Computed values

Ru(10-11) with adsorbed NH by rev-vdW-DF2 (remark: this method missed its lab check) => E<sub>f</sub> (vs. NH<sub>3</sub>(g), H<sub>2</sub>(g)) -0.98 eV
monoclinic ZrO<sub>2</sub>, copper substituting for zirconium (CuZr), charge +1, spin 1, about C1 symmetry, nucleus: Zr with 7 O at 2.07 to 2.19 Å, 4.46 Å from the atom with the most spin by PBEsol on HSE06 geometries (remark: a lower, rearranged state exists) => spin-up minus spin-down electron count in the atom's Voronoi cell -0.016 electrons
AlCpI2 adsorbed on Al-terminated Al3Ti(110) by detailed balance with unit sticking on RPBE//rev-vdW-DF2 (remark: the same calculation in rev-vdW-DF2 missed its lab check on binding energies; some starts fell apart, so it may be short-lived) => log10 of the desorption rate constant in s⁻¹ at 200 °C 7.7, log10 of the desorption rate constant in s⁻¹ at 300 °C 9.4, log10 of the desorption rate constant in s⁻¹ at 400 °C 10.6
rearranged form of amorphous InGaZnO4 with OH, recoil ejection of Ga(OH) from the surface, recoil: 16.61 eV to whole Ga(OH), direction: outward normal, Ga-O bonds to surface: 3, depth of group's Ga below highest atom: 2.48 Å, cell: 1.16 nm², temperature: 0 K, one trajectory by r2SCAN molecular dynamics (remark: may be off, as the trajectory didn't conserve energy well; a learned potential made the glass) => E<sub>k</sub> of Ga(OH) normal to the surface (t = 82.23 fs) 3.78 eV, E<sub>k</sub> of Ga(OH) normal to the surface (t = 100.23 fs) 2.92 eV, E<sub>k</sub> of Ga(OH) normal to the surface (t = 121.23 fs) 2.52 eV, E<sub>k</sub> of Ga(OH) normal to the surface (t = 143.43 fs) 1.71 eV, E<sub>k</sub> of Ga(OH) normal to the surface (t = 172.35 fs) 1.01 eV, E<sub>k</sub> of Ga(OH) normal to the surface (t = 205.35 fs) 0.66 eV
clean RuAl(110) surface, Cl atom (bonded to Zr, and to Ru of the surface; one of 4 alike) of intact adsorbed ZrCl4, coverage = 1.00/nm2 by r2SCAN+rVV10 => bond distance R(Cl–Zr) 2.52 Å, interatomic distance of the Cl-Ru bond (adsorbate to substrate) 2.52 Å, height above the topmost non-hydrogen atom of the adsorbate-free surface 2.6 Å
shorted HfO<sub>2</sub>-based FeCAP (Pca21 phase, (001) orientation) with CoSi<sub>2</sub>(001) electrodes terminated by cobalt, 8 cation layers, fluorite (C1) CoSi<sub>2</sub> pseudomorphic to the film, single ferroelectric domain, abrupt junctions, P relative to centrosymmetric cubic fluorite by PBEsol with a finer k-mesh on r2SCAN+rVV10 geometries (remark: the same calculation in HSE06 missed its lab check; the electrode is strained by up to 5.6%) => electron barrier height for polarization directed away from the interface 1.70 eV, electron barrier height for polarization directed toward the interface 2.81 eV, Schottky barrier for holes Φ<sub>Bp</sub> (P away from the contact) 2.75 eV, hole barrier Φ<sub>h</sub> at the interface with positive bound polarization charge 1.64 eV
gas-phase ion-pair formation e⁻ + AlCl(OtBu) → AlCl⁻ + OtBu⁺ (rearranged) + e⁻ by ωB97M-V//ωB97X-D3(BJ) (remark: not checked against measurements) => thermochemical threshold at 0 K 8.52 eV
gas-phase reaction ScEt3 + NH3 → ScEt2(NH2) + C2H6 by r2SCAN-D4//PBE0-D3(BJ) (remark: not checked against measurements) => reaction enthalpy at 298 K -124.1 kJ/mol
gas-phase reaction AlH(CH3)Cl → AlHCl + CH3 by ωB97M-V//PBE0-D3(BJ) (remark: not checked against measurements) => reaction enthalpy at 298 K 355.6 kJ/mol
surface reaction Rh(acac)3(ads) → Rh(acac)2(ads) + acac(ads) on Rh(111) at an initial H coverage of 5.1 nm⁻², 1.57 nm² cell, acac: acetylacetonate by harmonic transition-state theory on rev-vdW-DF2 (remark: this method missed its lab check on clean surfaces' barriers; any barrier to entering the layer is left out; DFT didn't follow the whole path; may be too fast, as any rise to the separated fragments isn't counted) => log10(s<sub>r</sub>) at 300 °C, with s<sub>r</sub> the reactive sticking coefficient without blocking by the layer 0.0
electron-induced dipolar dissociation of gaseous ZnCl<sub>2</sub>(CO) into Cl⁻ and ZnCl(CO)⁺ by CCSD(T)//ωB97X-D3(BJ) (remark: not checked against measurements) => thermochemical threshold at 0 K 8.06 eV
bare (110) face of molybdenum, (ethylcyclopentadienyl)(pyrrolyl)ruthenium adsorbed, A = 1.12 nm² per cell by transition-state theory on rev-vdW-DF2//r2SCAN+rVV10 (remark: this method missed its lab check on desorption; the adsorbed molecule has a nearly broken bond) => activation energy for molecular desorption from the Arrhenius equation at 250 °C 4.25 eV, log10 k<sub>des</sub> (k<sub>des</sub> in s⁻¹) for desorption of the intact molecule at 150 °C -32.5, log10 k<sub>des</sub> (k<sub>des</sub> in s⁻¹) for desorption of the intact molecule at 250 °C -22.8, log10 k<sub>des</sub> (k<sub>des</sub> in s⁻¹) for desorption of the intact molecule at 350 °C -16.3, log10 k<sub>des</sub> (k<sub>des</sub> in s⁻¹) for desorption of the intact molecule at 450 °C -11.6